Computed values

At the rev-vdW-DF2 level, AlBrI₃ on the Al-terminated (110) surface of D0₂₃ ZrAl₃ (remark: some starts fell apart, so it may be short-lived) shows a shortest bond from adsorbate I to surface Al of 2.89 Å, a Al-Br bond length within the adsorbate of 2.27 Å and a longest Al-I bond length within the adsorbate of 2.62 Å.